Simulation summary

r²SCAN+rVV10 gives TaI₂Cl₂ (space group Immm) a cell volume per atom of 30.1 Å³ per atom.

r²SCAN+SOC predicts that n-type conduction in Na(C₂H₅O₂N)(NO₃) (glycine sodium nitrate) (space group Cc) (remark: The electrons are so heavy that they may hop rather than move in bands, which the calculation assumes) has a Seebeck coefficient S at room temperature and doping concentration 1e+18 cm⁻³ of -697 uV/K, a Seebeck coefficient S at room temperature and doping concentration 1e+19 cm⁻³ of -498 uV/K, a Seebeck coefficient S at room temperature and doping concentration 1e+20 cm⁻³ of -301 uV/K and a Seebeck coefficient S at room temperature and doping concentration 1e+21 cm⁻³ of -112 uV/K.

PBEsol+U predicts that TiVO4 (space group C2/m) has a highest longitudinal-optic (LO) polar mode frequency of 1010 cm-1.

HSE06+SOC gives n-type conduction in YInF₆ (space group Fm3̄m) a Seebeck coefficient S at room temperature and doping concentration 1e+18 cm⁻³ of -438 uV/K, a Seebeck coefficient S at room temperature and doping concentration 1e+19 cm⁻³ of -244 uV/K, a Seebeck coefficient S at room temperature and doping concentration 1e+20 cm⁻³ of -86 uV/K and a Seebeck coefficient S at room temperature and doping concentration 1e+21 cm⁻³ of -20 uV/K.